{"compound": "W2Ta3C5", "space_group": "R-3m", "system": "on the lattice of W2Zr3C5", "method": "r²SCAN", "mean nearest-neighbour distance [Å]": 2.267, "average nearest-neighbor distance at the 6-coordinate Ta site [Å]": 2.297}
{"compound": "β′-TiNi₂Al", "system": "+0.8% (001) biaxial strain", "method": "MACE-MPA-0 (machine-learned potential)", "cell volume per atom [Å3/atom]": 13}